At the HSE06 level, CuAu2AsSe4 (space group I-42m) (remark: doubtful: the cell and its end members may not have kept one structure) shows an energy of mixing from Cu3AsSe4 and Au3AsSe4 in the I-42m structure of 18.97 meV/atom.